First-principles data

tetragonal Ta₂YSi₂ (I4/mmm)
functional: DFT (r2SCAN)
Y 4d partial density of states at the Fermi level per eV per Y atom: 0.50
Ta 5d partial density of states at the Fermi level per eV per Ta atom: 0.41
Si 3p partial density of states at the Fermi level per eV per Si atom: 0.060

orthorhombic SnBa₃P₃ (Pnma)
functional: r²SCAN+rVV10
Ba 5d partial density of states at the Fermi level per eV per Ba atom: 0.045
Sn 5s partial density of states at the Fermi level per eV per Sn atom: 0.078
Sn 5p partial density of states at the Fermi level per eV per Sn atom: 0.076
P 3p partial density of states at the Fermi level per eV per P atom: 0.049

orthorhombic Zn₃Au₄Ca₂ (Cmce)
functional: DFT (r2SCAN)
Ca 3d partial density of states at the Fermi level per eV per Ca atom: 0.37
Au 5d partial density of states at the Fermi level per eV per Au atom: 0.055
Zn 3d partial density of states at the Fermi level per eV per Zn atom: 0.006

tetragonal NiCo₂Si₂ (P4/mbm)
functional: DFT (r2SCAN)
Co 3d partial density of states at the Fermi level per eV per Co atom: 0.68
Ni 3d partial density of states at the Fermi level per eV per Ni atom: 0.79
Si 3p partial density of states at the Fermi level per eV per Si atom: 0.16